Simulation summary

CuAl<sub>2</sub>O<sub>4</sub> (Fd-3m) by PBEsol+DMFT → largest long-lived d-shell local moment in the paramagnetic state 0.946 μ_B, largest instantaneous d-electron local moment 0.975 μ_B
Ca<sub>3</sub>MgTe<sub>4</sub> (Pm-3m) by LDA (remark: doubtful: it includes the strain energy of another functional's geometry) → ΔH<sub>mix</sub> relative to CaTe (Fm-3m) and MgTe (Fm-3m) 27.03 meV atom⁻¹
CsBaCO<sub>3</sub>F (P-6m2) by SevenNet-0 (machine-learned potential) → bulk elastic modulus 34 GPa
CdHgS2 (P3m1), -1.2% biaxial strain in the (0001) plane by GGA-PBEsol → min. optical phonon freq. at Γ (imag. as negative) 30.75 cm^-1, average lattice thermal conductivity at 300 K 1.974 W/(m K), phonon thermal conductivity κ<sub>ph</sub> in the plane normal to c at 300 K 2.114 W/(m K), c-axis lattice thermal conductivity at 300 K 1.694 W/(m K), average lattice thermal conductivity of the isotopically pure crystal at 300 K 1.997 W/(m K)
Li<sub>2</sub>Mg<sub>2</sub>InGaO<sub>6</sub> (C2) by HSE06 → average volume per atom 9.5 Å³/atom
FeP (I4<sub>1</sub>md) by GGA-PBEsol → magnetization M 0.56 μB per atom
NiIn<sub>2</sub> (P4/mmm) by PET-OMat-S (machine-learned potential) → average volume per atom 20.2 Å³/atom
LaNi<sub>3</sub>Cu<sub>2</sub> (P6/mmm), (0001) in-plane biaxial strain of +1.2% by HSE06 → calculated bandgap 0.00 eV; vs experiment: unstrained LaNi3Cu2 (Haucke compound, P6/mmm): band gap 0 eV (a metal, no gap)
WV<sub>3</sub>S<sub>6</sub>Te<sub>2</sub> (P3m1) by r2SCAN+rVV10 → enthalpy of formation -0.84 eV atom⁻¹
Pb<sub>6</sub>S<sub>2</sub>SeTe<sub>3</sub> (C2/m) by HSE06 → calculated bandgap 1.04 eV
CaHfO<sub>3</sub> (R-3) by r²SCAN (remark: without LO-TO splitting) → highest optical phonon frequency at Γ 666 cm^-1
CdAsS<sub>2</sub>Br (C2/m) by LDA → calculated lowest direct bandgap 1.128 eV